- gas-phase ligand exchange between Sn(CH3)4 and AlH3 to form SnH(CH3)3 and AlH2(CH3): ωB97X-D3(BJ) activation entropy at 298 K and 1 bar (from separated reactants, singlet path) -149.0 J/(mol K), zero-point contribution to the activation enthalpy (from separated reactants, singlet path) 11.7 kJ/mol
- gas-phase reaction of WF6 with (CH3)2NNH2 to form W(CH3N(CH3)NH)F5 by proton transfer and HF elimination: ωB97X-D3(BJ) activation entropy at 298 K and 1 bar (from separated reactants, singlet path) -186.7 J/(mol K), zero-point contribution to the activation enthalpy (from separated reactants, singlet path) -1.2 kJ/mol
- gas-phase reaction CH3C(O)OH + cyclo[NHSiH2NHSiH2] → CH3C(O)OSiH2NHSiH2NH2, second reactant: a molecular model of a silazane ring of two Si; surface modeled: silicon nitride: ωB97X-D3(BJ) (remark: a structure keeps a stray imaginary mode) activation entropy at 298 K and 1 bar (from separated reactants, singlet path) -175.8 J/(mol K), zero-point contribution to the activation enthalpy (from separated reactants, singlet path) -1.7 kJ/mol
- the gas-phase oxidative addition Ir(Me-amd)(CO)2 + H2 → IrH2(Me-amd)(CO)2, Me-amd: N,N'-dimethylacetamidinate: ωB97X-D3(BJ) activation entropy at 298 K and 1 bar (from separated reactants, singlet path) -123.3 J/(mol K), zero-point contribution to the activation enthalpy (from separated reactants, singlet path) 10.6 kJ/mol
- gas-phase reaction MoH2Cp2 + Si(OH)4 → MoH2(OSi(OH)3)Cp + CpH, second reactant: a molecular model of a silanol, in a model with no Si-H; surface modeled: silica: ωB97X-D3(BJ) activation entropy at 298 K and 1 bar (from separated reactants, singlet path) -181.6 J/(mol K), zero-point contribution to the activation enthalpy (from separated reactants, singlet path) -6.7 kJ/mol
- abstraction PtCl2(CO)2(g) + SiH3(g) → PtCl(CO)2(g) + SiH3Cl(g): ωB97X-D3(BJ) activation entropy at 298 K and 1 bar (from separated reactants, doublet path) -146.0 J/(mol K), zero-point contribution to the activation enthalpy (from separated reactants, doublet path) 7.6 kJ/mol
- gas-phase protolysis WH2Cp2 + N2H4 → WH(NH2NH)Cp2 + H2: ωB97X-D3(BJ) activation entropy at 298 K and 1 bar (from separated reactants, singlet path) -164.1 J/(mol K), zero-point contribution to the activation enthalpy (from separated reactants, singlet path) -6.6 kJ/mol
- abstraction AlCl3(g) + SiH3(g) → AlCl2(g) + SiH3Cl(g): ωB97X-D3(BJ) activation entropy at 298 K and 1 bar (from separated reactants, doublet path) -145.2 J/(mol K), zero-point contribution to the activation enthalpy (from separated reactants, doublet path) 9.2 kJ/mol
- gas-phase ligand exchange between CuCl and Si2H6 to form CuH and SiH3SiH2Cl: ωB97X-D3(BJ) activation entropy at 298 K and 1 bar (from separated reactants, singlet path) -136.4 J/(mol K), zero-point contribution to the activation enthalpy (from separated reactants, singlet path) 1.9 kJ/mol
- the gas-phase ligand exchange SiH(CH3)3 + Si2H6 → SiH2(CH3)2 + CH3SiH2SiH3: ωB97X-D3(BJ) activation entropy at 298 K and 1 bar (from separated reactants, singlet path) -168.1 J/(mol K), zero-point contribution to the activation enthalpy (from separated reactants, singlet path) 8.0 kJ/mol
- the gas-phase protolysis MoO2Cl2 + (CH3)2NNH2 → MoO2(CH3N(CH3)NH)Cl + HCl: ωB97X-D3(BJ) activation entropy at 298 K and 1 bar (from separated reactants, singlet path) -187.6 J/(mol K), zero-point contribution to the activation enthalpy (from separated reactants, singlet path) -6.7 kJ/mol
- gas-phase reaction MoH2Cp2 + SiCl(OSiH3)3 → MoH2CpCl + Si(OSiH3)3(cyclo[CHCHCHCHCH]), second reactant: a molecular model of a chloride; surface modeled: silica: ωB97X-D3(BJ) activation entropy at 298 K and 1 bar (from separated reactants, singlet path) -246.3 J/(mol K), zero-point contribution to the activation enthalpy (from separated reactants, singlet path) 8.3 kJ/mol